Calculated properties

We ran DFT (r2SCAN) on Cd at the Au position in K2AuSb (Cmcm) (1 of 8 replaced) and found that its lattice constant a is 10.48 Å, its lattice constant b is 8.042 Å, its lattice constant c is 6.464 Å, its mean distance from the doped site to its 2 nearest neighbours is 2.749 Å and its change in volume per atom is 0.140 %.
We ran N12 on the Ca4Zn3In (100) surface (I4/mmm) (d_slab = 7.8 Å) and found that its density of states within about 0.2 eV of the Fermi level is 0.893 states/eV per atom.